DFT results

MS-PBEl predicts that Ta<sub>3</sub>Nb<sub>2</sub>Au [#65] (remark: doubtful: it includes the strain energy of another functional's geometry) has a mixing enthalpy with respect to Cmmm Nb<sub>5</sub>Au and Cmmm Ta<sub>5</sub>Au of -14.98 meV atom⁻¹.